At the LAK on r2SCAN geometries level, an O atom (bonded to 1 Ga and 3 Zn; 2.95 Å from the defect) at an O vacancy holding one H (charge +1; as H on metal; the missing O was bonded to 4 Zn; nearest metals Zn at 2.0 Å, Zn at 2.0 Å, Zn at 2.0 Å, Zn at 3.0 Å and Zn at 3.4 Å) in amorphous oxide with a metal composition of In:Ga:Zn = 1:1:4 (remark: such values missed their lab check; a learned potential made the glass) shows a ¹⁷O NMR quadrupolar coupling parameter C_Q of 2.23 MHz.

According to RPBE//r2SCAN+rVV10, the reaction In(CF3COO)* + CF3COOH(g) → In(CF3COO)2* + H* (on O) at a top In atom (originally bonded to 5 O) on bare bixbyite-type In$_2$O$_3$(111) (1.78 nm² supercell) (remark: not checked against measurements; a state may be metastable) has a ligand uptake energy (negative = exothermic) of -0.22 eV.

At the HSE06-D3(BJ)//r2SCAN+rVV10 with a CCSD(T) cluster correction level, the etch step (*O)3SiF + HCl(g) → (*O)2SiClF + *OH (HCl breaking the Si-O back bond) on (101)-oriented SiO$_2$ in the alpha-cristobalite phase with 4.9 surface F atoms per nm² (cell area 1.63 nm²) (remark: not checked against measurements) shows a pre-reaction adsorption energy (negative = favorable) of -0.18 eV and an energy of reaction (infinitely separated reactants to product) of 0.91 eV.

At the ωB97M(2)//PBE0-D3(BJ) level, the gas-phase reaction Hf(NMe2)3(NiPr2) → Hf(NMe2)3 + NiPr2 (remark: not checked against measurements) shows a ΔH$_{diss}$(298 K) of the bond of 402.7 kJ mol⁻¹.

At the r²SCAN level, diffusion of O along the Σ11 (113)[1-10] symmetric tilt GB in fcc Rh (remark: this method missed its lab check) shows an excess energy of O on a substitutional site over the most favorable O configuration there of 0.51 eV and an energy of the O interstitial relative to the lowest-energy O configuration there of 0.00 eV.

According to LDA on r2SCAN+rVV10 geometries, a Pca2_1 ZrO$_2$(001) ferroelectric capacitor with WSi$_2$(110) top and bottom electrodes in short circuit (8 cation planes thick, tetragonal WSi2 strained to fit the film, abrupt single-domain model, polarization counted from cubic fluorite) (remark: the same calculation in HSE06 missed its lab check; the electrode is strained by up to 7.2%) has a φ$_{Bn}$ at the interface where P points from the electrode into the film of 1.09 eV, a φ$_{Bn}$ at the interface where P points from the film into the electrode of 1.71 eV, a hole barrier Φ$_h$ at the interface with negative bound polarization charge of 2.73 eV and a Φ$_p$ (P pointing toward the interface) of 2.11 eV.

According to dielectric-dependent range-separated hybrid r2SCAN, N vacancy filled by CH$_3$ in a freestanding h-BN monolayer (remark: the same atoms are lower as another defect; one charge is never the lowest in HSE06 (negative U); such values missed their lab check) has an ε(0/+) − E$_v$ of 0.29 eV, a (+1/0) charge transition level relative to the vacuum level of -7.56 eV, an ε(-/0) − E$_v$ of 7.73 eV and a (0/-1) charge transition level relative to the vacuum level of -0.11 eV.

At the HSE06-D3(BJ)//r2SCAN+rVV10 level, MoO2Cl2 adsorbed on a full inhibitor layer of ethanol (bound by EtOH + OH* → C2H5O* + H2O; 4.7 per nm²), less one molecule per cell, on amorphous Ta$_2$O$_5$ with 4.7 OH/nm² (surface cell area 1.27 nm²) (remark: not checked against measurements; one patch of a glass that a learned potential made; the slab has a lower form) shows a molecular ΔE$_{ads}$ (negative for binding) of -1.00 eV.

According to rev-vdW-DF2//r2SCAN+rVV10, the reaction [C2H3O2]* + TiCl4 → Cl* + [C2H3O2]TiCl3* at a full inhibitor layer of acetic acid (bound by AcOH → C2H3O2* + ½ H2; 5.6 per nm²) on bare TiN(100) surface (surface cell area 1.78 nm²) (remark: not checked against measurements; an unconfirmed saddle) has an E$_{TS}$ − E(separated reactants) of 0.05 eV.

According to r2SCAN on HSE06 geometries, a complex of Ni at an interstitial site and Al at a substitutional site in diamond cubic Si (space group Fd-3m) (charge 0, spin 1/2, about Cs symmetry, nucleus: Ni with 5 Si at 2.31 to 2.38 Å and 1 Al at 2.36 Å, part of the defect and with the most spin) (remark: transition-metal guests' couplings missed their lab check; much of the isotropic part may be the PAW potential's error; the orbital term is left out, and may be large) has a ⁶¹Ni isotropic hyperfine coupling constant a$_{iso}$ of 42.6 MHz.

At the CCSD(T)//ωB97X-D3(BJ) level, the gas-phase ion-pair formation e⁻ + AlCl2(OEt) → AlCl2⁻ + OEt⁺ (rearranged) + e⁻ (remark: not checked against measurements) shows a thermochemical threshold at 0 K of 8.90 eV.

At the ωB97M-V/SMD//B3LYP-D4 level, Si–N bond cleavage in SiH(NH$_2$)$_2$–NHSiH$_3$ (cluster model of H-rich nitride or polysilazane) by HF in aqueous solution (3 extra explicit H2O, [etchant] = 1 M, associative pathway) (remark: this method missed its lab check) shows a ΔE$_{elec}$ of the reactant complex vs. separated reactants of -53.0 kJ mol⁻¹, an E$_{el}$(TS1, Si-F formation) − E$_{el}$(separated reactants) of -49.3 kJ mol⁻¹, an electronic energy ΔE of the first intermediate (an adduct) with the separated reactants as zero of -120.2 kJ mol⁻¹, an electronic energy of the second saddle point (H transfer) relative to the separated-reactant asymptote of -70.1 kJ mol⁻¹, a relative electronic energy of the second intermediate (adduct, separated reactants set to zero) of -70.8 kJ mol⁻¹ and an electronic energy of the third transition state relative to the separated reactants (Si-O forms and H transfer) of -46.1 kJ/mol.

At the transition-state theory on optB88-vdW//r2SCAN+rVV10 level, the reaction [C4H9S]* + MoOF4 → F* + [C4H9S]MoOF3* at a full inhibitor layer of butanethiol (bound by BuSH → C4H9S* + ½ H2; 5.9 per nm²), less one molecule per cell, on bare (110) face of molybdenum (supercell area 1.54 nm², p$_{gas}$ = 10 Pa) (remark: not checked against measurements; a structure isn't fully relaxed; from a constrained structure, not a true saddle; its electronic state is in doubt; the adsorbed precursor is ionized, so this holds only at about one per cell; the top may be a constrained point on the way into the layer; with estimated vibrations) shows an Arrhenius activation energy referenced to the adsorbed state at 400 °C of 0.09 eV and a log10 of the rate constant from the adsorbed state in s⁻¹ at 400 °C of 11.5.

According to r²SCAN, Cu$_\text{i}$ diffusion in V$_2$AlC (space group P6$_3$/mmc) has a magnetic moment of the copper atom in the minimum-energy configuration of 0.0 Bohr magnetons, a ground-state relaxation volume of 11.4 Å³, a minimum Cu-Al distance in the ground state of 2.14 Å and a minimum Cu-V distance in the ground state of 2.69 Å.

According to r²SCAN, an O atom (bonded to 1 In, 1 Ga and 1 Zn at 1.83 to 2.06 Å) in amorphous InGaZnO4 of low density (4.75 g/cm³) (defect-free, quenched sample 7) (remark: such values missed their lab check; a learned potential made the glass; the sign means little, as η is near 1) has a ¹⁷O NMR quadrupolar coupling parameter C_Q of 5.40 MHz and a η$_Q$ of 0.94.

At the RPBE + Boltzmann transport with electron-phonon scattering level, LaCu2 (space group P6/mmm) (remark: the same calculation in r2SCAN missed its lab check on Hall coefficients for a constant mean free path) shows a weak-field ordinary Hall coefficient at 295 K with the magnetic field along the a axis of -0.437 ×10⁻¹⁰ m³/C, an ordinary Hall coefficient R$_0$ in the low-field limit (T = 295 K, H ∥ c, negative for electrons) of -0.910 ×10⁻¹⁰ m³/C, an ordinary R$_H$ at 295 K (low-field limit, directional average, negative if electron-like) of -0.595 ×10⁻¹⁰ m³/C and a phonon-limited Hall mobility at 295 K from direction-averaged transport coefficients of 3.1 cm²/Vs.

According to PBE0-D3(BJ)//ωB97X-D3(BJ), the gas-phase dissociative electron attachment e⁻ + SiHBrI2 → SiHI2 + Br⁻ (remark: not checked against measurements) has a thermochemical threshold at 0 K of 0.41 eV.

At the RPBE//rev-vdW-DF2 level, the reaction Ni(cyclo[C(CHCH3)CHCHCHCH])* → Ni* + cyclo[C(CHCH3)CHCHCHCH]* on Al/Ni-terminated NiAl(110) precovered with 2.1 I per nm² (0.94 nm² cell) (remark: this method puts whole depositions too far uphill) shows a Δ$_r$E for separately adsorbed species of 1.01 eV.

At the B2GP-PLYP-D3(BJ)//ωB97X-D3(BJ) level, the gas-phase dissociative ionization e⁻ + SiF3(NHtBu) → SiF3⁺ + NHtBu + 2 e⁻ (remark: not checked against measurements) shows a thermochemical threshold at 0 K of 13.96 eV.

At the transition-state theory on optB88-vdW//r2SCAN+rVV10 level, the reaction Hf(MeCp)2Me(OMe) → Hf(MeCp)2(OMe)* + Me* (Hf(MeCp)2Me(OMe) = methoxo(methyl)bis(methylcyclopentadienyl)hafnium) at a full inhibitor layer of butanethiol (bound by BuSH → C4H9S* + ½ H2; 5.7 per nm²) on bare (0001) face of ruthenium (supercell area 1.57 nm², p$_{gas}$ = 10 Pa) (remark: not checked against measurements; a surface atom is drawn up, over an unknown barrier; from a constrained structure, not a true saddle; the final products' energy is unknown; the inhibitors move aside, over an unknown barrier; with estimated vibrations) shows a log10 of the net turnover frequency in s⁻¹ at 150 °C, neglecting competing reactions of -71.2, a log10 of the net turnover frequency in s⁻¹ at 250 °C, neglecting competing reactions of -58.5 and a log10 of the net turnover frequency in s⁻¹ at 350 °C, neglecting competing reactions of -49.8.

At the RPBE//r2SCAN+rVV10 level, initially bare RuAl(110), after adsorbing 12.0 F per nm² (1.00 nm² cell) (remark: a rebuilt layer, which a real surface needn't reach; r2SCAN+rVV10 missed its lab check on level shifts; r2SCAN+rVV10's magnetism here may be an artefact) shows a work function Φ of 4.96 eV and a change in surface work function compared with the surface before modification of 0.38 eV.

At the r2SCAN+rVV10//rev-vdW-DF2 level, Rh$_2$Si (101) (space group Pnma) (outer planes as cut: Rh/Si/Rh/Rh at depths of 0.0/0.4/0.6/0.8 Å, axes: 5.5 × 3.9 × 7.4 Å) (remark: not checked against measurements) shows an E$_{surf}$ of 2.7 J m⁻².

According to transition-state theory on ωB97M-V//r2SCAN+rVV10, dimethylbis(methylcyclopentadienyl)hafnium adsorbed on a full inhibitor layer of butanethiol (bound by BuSH + OH* → C4H9S* + H2O; 3.3 per nm²), less one molecule per cell, on amorphous HfO$_2$ with 6.7 OH/nm² (supercell area 1.19 nm², p$_{gas}$ = 10 Pa) (remark: not checked against measurements; one patch of a glass that a learned potential made; with estimated vibrations) has a log10 of the equilibrium fractional coverage by the intact molecule at 250 °C, ignoring reactions of -5.6.

At the ωB97M-V without VV10//ωB97X-D3(BJ) level, gaseous CuF (name: copper monofluoride) (remark: not checked against measurements) shows a mean electronic polarisability at zero frequency of 3.27 Å³.

According to optB88-vdW//rev-vdW-DF2, Co/Si-terminated CoSi$_2$(110) with adsorbed C2 (remark: the same calculation in rev-vdW-DF2 missed its lab check) has a formation energy relative to CH$_4$(g) and H$_2$(g) of 3.76 eV.

At the PBEsol + dilute-defect thermodynamics with r2SCAN vibrations level, interstitial Si in Mo$_5$Si$_3$ (space group I4/mcm) (two Si atoms sharing one Si site, pair axis roughly ∥ ⟨001⟩) (remark: not checked against measurements) shows a log₁₀ of the thermal-equilibrium defect concentration per lattice site at 400 °C at exact stoichiometry of -32.5, a lg c$_d$ at thermal equilibrium, 400 °C, +0.2 at.% Mo off stoichiometry, c$_d$ per lattice site of -36.4 and a lg c$_d$ at thermal equilibrium, 400 °C, +0.2 at.% Si off stoichiometry, c$_d$ per lattice site of -28.5.

At the r²SCAN level, 1/3[-1-123](11-22) slip in BeO (space group P6$_3$mc) (slip between atomic layers separated by 0.86 Å) shows a length of the slip vector, b of 5.133 Å.

According to HSE06, substitutional defect Te_Mo in an unsupported 2H-MoTe$_2$ sheet one monolayer thick (remark: not checked against measurements) has a formation energy when neutral (from solid Te and bcc Mo) of 4.23 eV, a neutral-state formation energy at the Mo-rich chemical potential limit of 4.73 eV and a neutral-state formation energy at the Te-rich chemical potential limit of 3.23 eV.

According to r2SCAN+rVV10//rev-vdW-DF2, the elementary step CHCHCHCHCH* → CHCHCHCH* + CH* over the Si termination of hexagonal MoSi$_2$(10-11) (remark: the same calculation in rev-vdW-DF2 missed its lab check) has an activation barrier relative to the adsorbed reactant of 1.16 eV.

According to transition-state theory on r2SCAN+rVV10, the reaction Ti(NMe2)4 → Ti(NMe2)3* + NMe2* (Ti(NMe2)4 = tetrakis(dimethylamido)titanium) on amorphous TiO$_2$ with 4.1 OH/nm² (supercell area 1.46 nm², p$_{gas}$ = 10 Pa) (remark: this method missed its lab check on sticking probabilities; a higher saddle may lie on the way; one patch of a glass that a learned potential made; the product can fall back, so it assumes a further step that takes 1 s; with estimated vibrations) has a log10 of the net turnover frequency in s⁻¹ at 150 °C, neglecting competing reactions of -0.9, a log10 of the net turnover frequency in s⁻¹ at 250 °C, neglecting competing reactions of -3.8, a log10 of the net turnover frequency in s⁻¹ at 350 °C, neglecting competing reactions of -6.4 and a log10 of the net turnover frequency in s⁻¹ at 450 °C, neglecting competing reactions of -8.3.

At the HSE06 (partly with r2SCAN force constants) + T-matrix and Boltzmann transport level, Hf at a substitutional site in Ge-I (zero net charge, vacancy-interstitial-type complex with hafnium off-center, concentration 1x10^20 cm^-3) (remark: the same calculation in r2SCAN missed its lab check; rough, as its electronic state depends on the k-points) shows a reduction in lattice thermal conductivity at 300 K of 73 % and a 300 K thermal resistivity rise due to defects of 42 m K/kW.

At the CCSD(T)//ωB97X-D3(BJ) level, the Sn(NH$_2$)⁻ + F dissociation channel of electron attachment to an isolated SnF(NH$_2$) molecule (remark: not checked against measurements) shows a thermochemical threshold at 0 K of 4.66 eV.